* Ba2PbTe3 (P-3m1), -2% biaxial strain in the (0001) plane: HSE06 hybrid DFT calculated E_gap 2.45 eV
* Ba2ZnBi2 (Ibam), [010] axis strained uniaxially by -2.4%: DFT (PBEsol) energy relative to the unstrained structure 4.755 meV per atom, uniaxial stress (tension positive) -1.735 GPa